Calculated properties

PBEsol gives Sr2PtSO6 in C2/m, #12 a mean distance d_avg of the 6 nearest atoms from the S site of 1.695 Å.
PBEsol gives Mg3ZnS4 in C2/m, #12 a mean distance d_avg of the 6 nearest atoms from the S site of 2.571 Å.
PBEsol gives LiAgCuS2 in C2/m, #12 a mean distance d_avg of the 6 nearest atoms from the S site of 2.445 Å.
r2SCAN predicts that Sn4PbGeS6 in C2/m, #12 has a mean distance d_avg of the 6 nearest atoms from the S site of 2.916 Å.
PBEsol predicts that SnGe4S5 in Cm, #8 has a mean distance d_avg of the 6 nearest atoms from the S site of 2.735 Å.